First-principles data

AgCuCd (Imma), +1.5% uniaxial strain along [001] by PBEsol => longest center-to-vertex distance in the Ag coordination polyhedron 3.094 Å, mean transverse strain ε_trans -0.623 %
Ag6ZnSn (Pmm2) by PBEsol => longest center-to-vertex distance in the Ag coordination polyhedron 3.014 Å
Ti4AgCu3 (Amm2), +2% biaxial strain in the (001) plane by PBEsol => longest center-to-vertex distance in the Ag coordination polyhedron 2.726 Å, out-of-plane strain normal to (001) -2.180 %
monoclinic Pd-Hg-Ag compound Pd2HgAg (No. 12), under biaxial strain of -1% in the (010) plane by PBE => longest center-to-vertex distance in the Ag coordination polyhedron 3.027 Å, out-of-plane strain normal to (010) 1.369 %